r2SCAN+rVV10 gives Si-substituted anatase TiO2 (1 Si on Ti sites per 8 formula units) ((101) film at -2% biaxial strain, space group Cm, the ideal anatase cell's axes) (remark: this method missed its lab check; r2SCAN+rVV10 missed a lab check of how strain shifts anatase's soft mode) a soft-mode frequency along a of 171 cm-1, a soft-mode frequency along b of 292 cm-1, a soft-mode frequency along c of 376 cm-1, a soft-mode share of the ionic permittivity along a of 0.13, a soft-mode share of the ionic permittivity along b of 0.26 and a soft-mode share of the ionic permittivity along c of 0.23.
DFT (PBEsol) gives the 8-formula-unit SrTiO3 perovskite supercell with 1 Ga substituted for Ti and 1 F for O (most stable configuration found, stress-free, Pm symmetry, pseudocubic setting (a ≤ b ≤ c)) (remark: the same calculation in r2SCAN+rVV10 missed its lab check; the cell is polar, so this may be a frozen ferroelectric's response; its symmetry isn't settled; omits the quantum motion that keeps real SrTiO3 non-polar) a soft-mode frequency along a of 76 cm-1, a soft-mode frequency along b of 40 cm-1, a soft-mode frequency along c of 120 cm-1, a soft-mode share of the ionic permittivity along a of 0.87, a soft-mode share of the ionic permittivity along b of 0.14 and a soft-mode share of the ionic permittivity along c of 0.20.